| Crystal | Space group | Functional | Result |
|---|---|---|---|
| Cl$_6$PbRbV | P312, #149 | r²SCAN+U+rVV10 shifted to the HSE06 gap | refractive index at 589 nm (E ⊥ c) 1.90; RI at 589 nm (along c) 1.77 |
| IrSe$_2$ | Pnma, #62 | r2SCAN | mean imaginary part of the interband dielectric function from 800 to 2500 nm 14 |
| ScAlCr2O6 | R3 | r²SCAN+U | calculated minimum direct band gap 2.95 eV |
| Cl$_8$Mn$_2$Pd | C2/m, #12 | r²SCAN+U+rVV10 | magnetization M 0.0 μ_B/atom |
| B$_4$OsPu | Pbam, #55 | r2SCAN | N(E$_F$) 0.30 per eV per atom |
| Co$_6$ZnZr$_5$ | Immm, #71 | r2SCAN | magnetic polarization J 0.27 T; spin polarization of the density of states at the Fermi level 63 % |
| In$_8$Sn$_2$Zn | C2/m, #12 | r2SCAN | hyperbolic spectral bandwidth Δ(ħω) 0.00 eV; mean imaginary part of the interband dielectric function from 800 to 2500 nm 68 |
| MnRhZn4 | Immm | r2SCAN | average Bader volume of Mn 12.1 Å³; average Bader volume of Rh 18.1 Å³; average Bader volume of Zn 13.1 Å³ |